Relaxed structures from a DFT study of Al on Ge's site at the Lomer edge dislocation in Ge (Fd-3m)

They can include metastable forms and reference structures, such as a clean host or a free molecule. Learned potentials proposed many of the starting structures, and made any amorphous part.

The defect in the dipole's cell (AlGe559, charge -1), relaxed in r2SCAN:
560
Lattice="19.962 -20.1924 -2.0262 19.9653 20.1924 1.9898 0 0 16.0607" pbc="T T T"
Ge 20.044 -18.034 -0.021
Ge 22.149 -16.592 -0.021
Ge 18.167 -16.546 -0.013
Ge 20.488 -12.271 -0.019
Ge 24.499 -12.272 -0.024
Ge 16.585 -12.213 -0.015
Ge 12.657 -12.089 -0.013
Ge 10.645 -10.764 -0.01
Ge 14.66 -10.766 -0.014
Ge 18.557 -10.794 -0.016
Ge 22.497 -10.82 -0.022
Ge 26.568 -10.848 -0.026
Ge 8.646 -6.773 -0.008
Ge 12.642 -6.772 -0.012
Ge 16.519 -6.608 -0.014
Ge 20.395 -6.491 -0.02
Ge 24.431 -6.449 -0.024
Ge 28.565 -6.304 -0.027
Ge 32.663 -6.304 -0.03
Ge 10.643 -5.475 -0.01
Ge 6.782 -5.265 -0.008
Ge 14.506 -5.265 -0.012
Ge 18.355 -5.057 -0.017
Ge 22.336 -5.033 -0.02
Ge 26.405 -4.954 -0.025
Ge 34.814 -4.943 -0.032
Ge 30.612 -4.769 -0.028
Ge 9.4 -1.311 -0.01
Ge 11.892 -1.312 -0.011
Ge 5.637 -0.822 -0.004
Ge 15.654 -0.821 -0.016
Ge 1.609 -0.744 -0.003
Ge 19.689 -0.746 -0.018
Ge 23.733 -0.691 -0.021
Ge 37.486 -0.661 -0.036
Al 33.381 -0.566 -0.031
Ge 27.852 -0.542 -0.024
Ge 32.368 2.6 1.949
Ge 19.676 -19.444 1.986
Ge 22.332 -15.158 1.986
Ge 18.356 -15.13 1.991
Ge 20.392 -13.697 1.99
Ge 24.422 -13.739 1.984
Ge 16.513 -13.585 1.993
Ge 10.644 -9.427 1.997
Ge 14.661 -9.425 1.993
Ge 18.559 -9.399 1.991
Ge 22.5 -9.367 1.985
Ge 26.571 -9.343 1.982
Ge 30.61 -9.334 1.98
Ge 8.631 -8.103 1.999
Ge 12.657 -8.103 1.996
Ge 16.586 -7.98 1.993
Ge 20.487 -7.919 1.989
Ge 24.501 -7.917 1.984
Ge 28.583 -7.826 1.98
Ge 10.644 -4.173 1.997
Ge 6.869 -3.903 1.999
Ge 14.421 -3.904 1.995
Ge 18.174 -3.639 1.99
Ge 22.159 -3.598 1.986
Ge 26.282 -3.487 1.981
Ge 34.924 -3.494 1.993
Ge 30.634 -3.251 1.998
Ge 8.872 -2.599 1.997
Ge 12.417 -2.601 1.997
Ge 5.19 -2.219 2.002
Ge 16.099 -2.219 1.992
Ge 20.051 -2.155 1.99
Ge 24.076 -2.111 1.986
Ge 37.133 -2.104 1.962
Ge 28.26 -1.97 1.982
Ge 32.956 -1.976 1.967
Ge 8.274 1.971 2.001
Ge 13.016 1.971 1.994
Ge 4.104 2.113 2.005
Ge 17.187 2.113 1.99
Ge 21.209 2.156 1.987
Ge 25.161 2.22 1.984
Ge 36.074 2.22 1.953
Ge 28.828 2.617 1.988
Ge 10.644 3.239 1.998
Ge 6.301 3.495 2.001
Ge 14.987 3.495 1.994
Ge 19.103 3.601 1.99
Ge 23.086 3.641 1.987
Ge 26.828 3.916 1.987
Ge 34.38 3.893 1.974
Ge 30.608 4.183 1.987
Ge 8.62 7.827 1.999
Ge 12.672 7.828 1.996
Ge 16.754 7.921 1.993
Ge 20.767 7.921 1.988
Ge 24.667 7.984 1.984
Ge 28.596 8.106 1.982
Ge 10.645 9.336 1.998
Ge 14.685 9.345 1.995
Ge 18.756 9.37 1.991
Ge 22.695 9.403 1.985
Ge 26.592 9.428 1.983
Ge 24.735 13.586 1.983
Ge 16.821 13.746 1.993
Ge 20.856 13.704 1.989
Ge 22.897 15.136 1.986
Ge 18.915 15.162 1.99
Ge 20.042 -18.037 3.995
Ge 18.164 -16.551 3.996
Ge 22.147 -16.592 3.993
Ge 20.489 -12.27 3.997
Ge 24.499 -12.272 3.991
Ge 16.584 -12.213 4
Ge 12.658 -12.087 4.003
Ge 10.645 -10.763 4.005
Ge 14.661 -10.764 4.002
Ge 18.557 -10.794 3.999
Ge 22.498 -10.82 3.994
Ge 26.567 -10.848 3.989
Ge 8.646 -6.772 4.007
Ge 12.642 -6.771 4.003
Ge 16.519 -6.608 4.001
Ge 20.395 -6.491 3.996
Ge 24.43 -6.449 3.991
Ge 28.558 -6.314 3.994
Ge 32.662 -6.31 3.988
Ge 10.643 -5.475 4.005
Ge 6.782 -5.264 4.007
Ge 14.507 -5.265 4.003
Ge 18.355 -5.057 3.998
Ge 22.336 -5.033 3.994
Ge 26.403 -4.955 3.989
Ge 34.826 -4.966 3.985
Ge 30.603 -4.787 3.99
Ge 9.398 -1.311 4.005
Ge 11.891 -1.311 4.004
Ge 5.633 -0.822 4.01
Ge 15.654 -0.821 3.999
Ge 1.599 -0.745 4.011
Ge 19.689 -0.746 3.997
Ge 23.733 -0.693 3.993
Ge 37.483 -0.691 3.973
Ge 27.841 -0.552 3.987
Ge 33.377 -0.577 3.975
Ge 7.863 0.555 4.008
Ge 13.425 0.555 4.001
Ge 3.757 0.694 4.012
Ge 17.53 0.695 3.998
Ge 21.573 0.747 3.994
Ge 25.61 0.823 3.991
Ge 35.606 0.825 3.967
Ge 29.372 1.317 3.985
Ge 31.866 1.315 3.971
Ge 10.645 4.776 4.005
Ge 6.435 4.958 4.009
Ge 14.856 4.958 4.002
Ge 18.922 5.035 3.997
Ge 22.902 5.059 3.994
Ge 26.743 5.274 3.994
Ge 34.468 5.26 3.978
Ge 30.607 5.484 3.991
Ge 8.592 6.308 4.007
Ge 12.697 6.308 4.004
Ge 16.829 6.453 4.001
Ge 20.862 6.493 3.996
Ge 24.733 6.616 3.994
Ge 28.609 6.779 3.992
Ge 32.609 6.774 3.986
Ge 14.685 10.85 4.003
Ge 18.755 10.824 3.999
Ge 22.694 10.798 3.993
Ge 26.592 10.768 3.991
Ge 24.667 12.215 3.991
Ge 16.754 12.275 3.999
Ge 20.764 12.276 3.995
Ge 12.672 12.367 4.003
Ge 19.089 16.601 3.996
Ge 23.079 16.554 3.995
Ge 21.201 18.038 3.993
Ge 19.677 -19.444 6.004
Ge 22.33 -15.159 6.002
Ge 18.351 -15.135 6.005
Ge 20.389 -13.7 6.003
Ge 24.421 -13.74 5.998
Ge 16.515 -13.583 6.009
Ge 10.645 -9.426 6.013
Ge 14.662 -9.424 6.009
Ge 18.558 -9.399 6.007
Ge 22.501 -9.367 6.001
Ge 26.569 -9.347 5.999
Ge 30.609 -9.337 5.996
Ge 8.631 -8.103 6.014
Ge 12.657 -8.102 6.011
Ge 16.587 -7.979 6.008
Ge 20.487 -7.919 6.004
Ge 24.501 -7.918 5.999
Ge 28.58 -7.832 5.998
Ge 10.644 -4.173 6.013
Ge 6.869 -3.903 6.014
Ge 14.421 -3.903 6.011
Ge 18.173 -3.64 6.005
Ge 22.157 -3.599 6.001
Ge 26.275 -3.492 5.997
Ge 34.947 -3.496 5.989
Ge 30.616 -3.242 5.994
Ge 8.872 -2.598 6.013
Ge 12.417 -2.6 6.012
Ge 5.19 -2.219 6.018
Ge 16.098 -2.219 6.007
Ge 20.05 -2.155 6.005
Ge 24.073 -2.111 6.001
Ge 37.143 -2.108 5.984
Ge 28.245 -1.968 5.997
Ge 32.981 -1.961 5.994
Ge 8.272 1.971 6.016
Ge 13.016 1.971 6.009
Ge 4.101 2.112 6.02
Ge 17.188 2.112 6.005
Ge 21.21 2.156 6.002
Ge 25.162 2.219 5.999
Ge 36.056 2.216 5.981
Ge 28.84 2.601 5.993
Ge 32.381 2.596 5.987
Ge 10.643 3.239 6.013
Ge 6.3 3.495 6.016
Ge 14.987 3.494 6.009
Ge 19.103 3.601 6.005
Ge 23.088 3.641 6.002
Ge 26.837 3.907 5.997
Ge 34.382 3.905 5.991
Ge 30.612 4.176 5.994
Ge 8.62 7.827 6.014
Ge 12.672 7.827 6.012
Ge 16.755 7.92 6.008
Ge 20.767 7.921 6.003
Ge 24.665 7.986 6.001
Ge 28.595 8.108 5.999
Ge 10.645 9.335 6.013
Ge 14.685 9.344 6.01
Ge 18.756 9.37 6.006
Ge 22.693 9.404 6.001
Ge 26.591 9.43 6
Ge 24.735 13.587 5.998
Ge 16.832 13.733 6.014
Ge 20.857 13.704 6.003
Ge 22.897 15.136 6.001
Ge 18.916 15.162 6.002
Ge 20.042 -18.037 8.014
Ge 18.164 -16.551 8.013
Ge 22.147 -16.592 8.009
Ge 20.488 -12.27 8.01
Ge 24.498 -12.274 8.006
Ge 16.584 -12.213 8.017
Ge 12.658 -12.087 8.018
Ge 26.565 -10.852 8.005
Ge 10.645 -10.763 8.02
Ge 14.661 -10.764 8.016
Ge 18.557 -10.794 8.014
Ge 22.497 -10.82 8.007
Ge 8.646 -6.772 8.022
Ge 12.642 -6.771 8.018
Ge 16.519 -6.608 8.017
Ge 20.395 -6.491 8.011
Ge 24.429 -6.45 8.007
Ge 28.56 -6.31 8.004
Ge 32.662 -6.308 8.001
Ge 10.643 -5.475 8.02
Ge 6.782 -5.264 8.022
Ge 14.506 -5.265 8.018
Ge 18.355 -5.057 8.013
Ge 22.336 -5.033 8.01
Ge 26.402 -4.955 8.006
Ge 34.819 -4.955 7.998
Ge 30.609 -4.775 8.002
Ge 9.398 -1.311 8.021
Ge 11.891 -1.311 8.02
Ge 5.633 -0.822 8.026
Ge 15.654 -0.821 8.014
Ge 1.599 -0.746 8.028
Ge 19.689 -0.746 8.013
Ge 23.731 -0.693 8.01
Ge 37.487 -0.693 7.995
Ge 27.837 -0.554 8.006
Ge 33.388 -0.556 7.999
Ge 7.862 0.555 8.024
Ge 13.425 0.555 8.017
Ge 3.756 0.694 8.027
Ge 17.53 0.695 8.013
Ge 21.573 0.748 8.01
Ge 25.608 0.823 8.008
Ge 35.614 0.827 7.996
Ge 29.367 1.316 8.003
Ge 31.86 1.316 8.002
Ge 10.645 4.775 8.02
Ge 6.433 4.957 8.024
Ge 14.857 4.957 8.017
Ge 18.923 5.035 8.013
Ge 22.903 5.058 8.009
Ge 26.749 5.268 8.004
Ge 34.47 5.264 8
Ge 30.612 5.475 8.002
Ge 8.592 6.307 8.021
Ge 12.697 6.307 8.019
Ge 16.83 6.452 8.016
Ge 20.864 6.492 8.011
Ge 24.737 6.612 8.006
Ge 28.614 6.774 8.004
Ge 32.608 6.775 8
Ge 14.686 10.847 8.019
Ge 18.758 10.819 8.017
Ge 22.693 10.799 8.008
Ge 26.59 10.771 8.006
Ge 24.666 12.217 8.006
Ge 16.757 12.267 8.019
Ge 20.763 12.276 8.01
Ge 12.672 12.364 8.02
Ge 19.096 16.595 8.012
Ge 23.08 16.553 8.009
Ge 21.202 18.039 8.009
Ge 19.676 -19.444 10.022
Ge 22.332 -15.158 10.018
Ge 18.356 -15.13 10.02
Ge 20.392 -13.697 10.017
Ge 24.421 -13.74 10.014
Ge 16.513 -13.585 10.024
Ge 10.645 -9.427 10.028
Ge 14.661 -9.425 10.025
Ge 18.559 -9.399 10.022
Ge 22.5 -9.368 10.016
Ge 26.569 -9.347 10.011
Ge 30.609 -9.337 10.008
Ge 8.631 -8.104 10.029
Ge 12.657 -8.103 10.026
Ge 16.586 -7.98 10.024
Ge 20.487 -7.919 10.019
Ge 24.501 -7.918 10.014
Ge 28.58 -7.832 10.009
Ge 10.644 -4.173 10.028
Ge 6.869 -3.903 10.03
Ge 14.421 -3.903 10.026
Ge 18.173 -3.64 10.02
Ge 22.157 -3.599 10.017
Ge 26.275 -3.492 10.014
Ge 34.947 -3.496 10.008
Ge 30.616 -3.242 10.011
Ge 8.872 -2.598 10.028
Ge 12.417 -2.6 10.027
Ge 5.19 -2.219 10.033
Ge 16.098 -2.219 10.022
Ge 20.05 -2.154 10.02
Ge 24.073 -2.111 10.018
Ge 37.143 -2.108 10.005
Ge 28.245 -1.968 10.015
Ge 32.981 -1.961 10.003
Ge 8.272 1.971 10.031
Ge 13.016 1.971 10.024
Ge 4.101 2.112 10.035
Ge 17.188 2.113 10.021
Ge 21.21 2.156 10.018
Ge 25.162 2.219 10.016
Ge 36.056 2.216 10.012
Ge 28.84 2.601 10.012
Ge 32.381 2.596 10.017
Ge 10.643 3.238 10.028
Ge 6.3 3.495 10.031
Ge 14.987 3.494 10.025
Ge 19.103 3.601 10.021
Ge 23.087 3.641 10.018
Ge 26.837 3.907 10.012
Ge 34.382 3.905 10.01
Ge 30.612 4.176 10.011
Ge 8.62 7.825 10.029
Ge 12.672 7.825 10.027
Ge 16.755 7.919 10.023
Ge 20.77 7.918 10.018
Ge 24.666 7.985 10.012
Ge 28.596 8.108 10.009
Ge 10.645 9.332 10.028
Ge 14.685 9.341 10.025
Ge 18.759 9.365 10.022
Ge 22.694 9.403 10.014
Ge 26.591 9.43 10.011
Ge 24.735 13.587 10.014
Ge 16.829 13.738 10.023
Ge 20.858 13.703 10.019
Ge 22.897 15.136 10.017
Ge 18.917 15.161 10.02
Ge 20.044 -18.034 12.029
Ge 22.149 -16.593 12.024
Ge 18.167 -16.546 12.022
Ge 20.488 -12.271 12.027
Ge 24.499 -12.272 12.022
Ge 16.585 -12.213 12.032
Ge 12.657 -12.089 12.034
Ge 10.645 -10.764 12.035
Ge 14.66 -10.766 12.032
Ge 18.557 -10.794 12.029
Ge 22.497 -10.821 12.023
Ge 26.567 -10.849 12.02
Ge 8.646 -6.773 12.037
Ge 12.642 -6.772 12.034
Ge 16.519 -6.609 12.031
Ge 20.395 -6.491 12.026
Ge 24.43 -6.45 12.022
Ge 28.558 -6.314 12.013
Ge 32.662 -6.31 12.013
Ge 10.643 -5.475 12.035
Ge 6.783 -5.265 12.037
Ge 14.506 -5.266 12.033
Ge 18.355 -5.057 12.028
Ge 22.336 -5.034 12.026
Ge 26.403 -4.955 12.022
Ge 34.826 -4.966 12.011
Ge 30.603 -4.786 12.014
Ge 9.398 -1.31 12.036
Ge 11.891 -1.311 12.035
Ge 5.633 -0.822 12.041
Ge 15.654 -0.821 12.03
Ge 1.599 -0.745 12.044
Ge 19.689 -0.746 12.028
Ge 23.732 -0.693 12.026
Ge 37.483 -0.691 12.016
Ge 27.841 -0.552 12.025
Ge 33.377 -0.577 12.022
Ge 7.863 0.555 12.039
Ge 13.425 0.555 12.032
Ge 3.757 0.694 12.043
Ge 17.53 0.695 12.028
Ge 21.573 0.748 12.026
Ge 25.61 0.823 12.025
Ge 35.606 0.825 12.025
Ge 29.372 1.317 12.02
Ge 31.866 1.315 12.033
Ge 10.645 4.775 12.036
Ge 6.434 4.957 12.039
Ge 14.856 4.957 12.032
Ge 18.922 5.035 12.028
Ge 22.902 5.058 12.025
Ge 26.743 5.274 12.015
Ge 34.468 5.26 12.022
Ge 30.607 5.483 12.013
Ge 8.592 6.307 12.037
Ge 12.697 6.307 12.035
Ge 16.829 6.452 12.031
Ge 20.863 6.492 12.028
Ge 24.733 6.616 12.019
Ge 28.61 6.779 12.016
Ge 32.609 6.774 12.015
Ge 14.686 10.847 12.032
Ge 18.758 10.819 12.027
Ge 22.694 10.797 12.023
Ge 26.592 10.768 12.02
Ge 24.668 12.215 12.021
Ge 16.758 12.267 12.028
Ge 20.764 12.275 12.026
Ge 12.672 12.364 12.034
Ge 19.096 16.595 12.029
Ge 23.08 16.554 12.025
Ge 21.202 18.039 12.026
Ge 19.687 -19.448 14.035
Ge 22.332 -15.158 14.032
Ge 18.354 -15.133 14.036
Ge 20.39 -13.699 14.033
Ge 24.422 -13.739 14.029
Ge 16.514 -13.585 14.039
Ge 10.644 -9.428 14.043
Ge 14.661 -9.426 14.039
Ge 18.559 -9.399 14.037
Ge 22.5 -9.367 14.031
Ge 26.571 -9.343 14.028
Ge 30.61 -9.334 14.024
Ge 8.631 -8.104 14.045
Ge 12.656 -8.103 14.041
Ge 16.586 -7.98 14.039
Ge 20.487 -7.919 14.034
Ge 24.501 -7.918 14.03
Ge 28.583 -7.826 14.026
Ge 10.644 -4.174 14.043
Ge 6.869 -3.903 14.045
Ge 14.421 -3.904 14.041
Ge 18.174 -3.64 14.035
Ge 22.159 -3.598 14.032
Ge 26.282 -3.487 14.029
Ge 34.924 -3.494 14.004
Ge 30.634 -3.251 14.007
Ge 8.872 -2.599 14.043
Ge 12.417 -2.601 14.042
Ge 5.19 -2.219 14.049
Ge 16.099 -2.219 14.038
Ge 20.051 -2.155 14.036
Ge 24.076 -2.111 14.033
Ge 37.133 -2.105 14.027
Ge 28.259 -1.97 14.03
Ge 32.956 -1.975 14.03
Ge 8.274 1.971 14.046
Ge 13.016 1.971 14.04
Ge 17.187 2.113 14.036
Ge 21.209 2.156 14.033
Ge 25.161 2.22 14.032
Ge 36.074 2.22 14.039
Ge 28.828 2.618 14.017
Ge 10.643 3.239 14.043
Ge 6.301 3.495 14.046
Ge 14.987 3.494 14.04
Ge 19.103 3.601 14.036
Ge 23.087 3.64 14.033
Ge 26.828 3.916 14.021
Ge 34.38 3.893 14.026
Ge 30.608 4.183 14.017
Ge 8.62 7.827 14.045
Ge 12.672 7.827 14.042
Ge 16.755 7.92 14.039
Ge 20.767 7.921 14.034
Ge 24.667 7.984 14.029
Ge 28.596 8.106 14.026
Ge 10.645 9.335 14.044
Ge 14.685 9.344 14.041
Ge 18.756 9.37 14.037
Ge 22.695 9.403 14.031
Ge 26.592 9.428 14.028
Ge 24.736 13.586 14.029
Ge 16.832 13.733 14.033
Ge 20.858 13.703 14.035
Ge 22.898 15.135 14.032
Ge 18.917 15.161 14.038
Ge 4.104 2.113 14.05
Ge 32.368 2.599 14.055
Ge 13.425 0.555 16.047
Ge 17.53 0.694 16.043
Ge 21.573 0.748 16.04
Ge 25.614 0.82 16.039
Ge 35.589 0.827 16.026
Ge 31.821 1.275 16.033
Ge 29.354 1.352 16.033
Ge 14.856 4.958 16.047
Ge 18.922 5.035 16.043
Ge 22.902 5.059 16.04
Ge 26.747 5.271 16.035
Ge 34.47 5.261 16.03
Ge 30.608 5.475 16.033
Ge 12.697 6.308 16.05
Ge 16.829 6.453 16.046
Ge 20.863 6.493 16.042
Ge 24.736 6.613 16.036
Ge 28.613 6.776 16.034
Ge 32.607 6.771 16.031
Ge 14.685 10.85 16.048
Ge 18.755 10.823 16.045
Ge 22.694 10.797 16.038
Ge 26.592 10.768 16.036
Ge 24.667 12.215 16.037
Ge 16.754 12.275 16.047
Ge 20.764 12.275 16.042
Ge 19.089 16.6 16.045
Ge 23.079 16.554 16.04
Ge 21.201 18.038 16.042
Ge 7.865 0.555 16.054
Ge 3.763 0.694 16.058
Ge 10.645 4.775 16.051
Ge 6.434 4.958 16.054
Ge 8.592 6.308 16.052
Ge 12.672 12.367 16.051
